{"formula": "Ca2ZnGe3", "sg": "P63/mmc", "xc": "r2SCAN", "calculated band gap [eV]": 0.00}
{"formula": "CdLi2Se2", "sg": "R3m", "xc": "HSE06", "calculated band gap [eV]": 2.47}
{"formula": "BaCs2F4Hg2", "sg": "C2/m", "xc": "HSE06", "calculated band gap [eV]": 2.15}
{"formula": "ordered Ta0.5Nb0.5", "sg": "Cmme", "xc": "r2SCAN", "calculated band gap [eV]": 0.00}
{"formula": "CClLa2N3", "sg": "Cmmm", "xc": "r2SCAN", "calculated band gap [eV]": 2.11}
{"formula": "W2Ru2Al11", "sg": "P-1", "xc": "PBE", "calculated band gap [eV]": 0.00}
{"formula": "F4HNO", "sg": "P21", "xc": "r²SCAN+rVV10", "calculated band gap [eV]": 6.25}
{"formula": "AlCsO4Si", "sg": "F-43m", "xc": "HSE06", "calculated band gap [eV]": 6.54}
{"formula": "AgKTe2", "sg": "P4/mbm", "xc": "r²SCAN+rVV10", "calculated band gap [eV]": 0.33}
{"formula": "Mg3Pt3Sb2Sn", "sg": "Imm2", "xc": "r2SCAN", "calculated band gap [eV]": 0.00}
{"formula": "ilmenite-type ZnGeO3", "sg": "R-3", "xc": "HSE06", "calculated band gap [eV]": 4.14}
{"formula": "IrNSr", "sg": "P42/mmc", "xc": "r²SCAN+D3", "calculated band gap [eV]": 0.00}